{"compound": "VCr₃", "space_group": "Cmcm, #63", "system": "v(Cr)⁰ (next to 4 Cr and 4 V), 32-site supercell, μ_V at the V-rich limit", "method": "MS-B86bl", "remark": "doubtful: it includes the strain energy of another functional's geometry", "ΔEf [eV]": 3.18}
{"compound": "SnSi2As4", "space_group": "P-42m", "system": "neutral As-on-Sn antisite, 28-atom cell, from the pure elements", "method": "LDA", "remark": "doubtful: it includes the strain energy of another functional's geometry", "ΔEf [eV]": 0.70}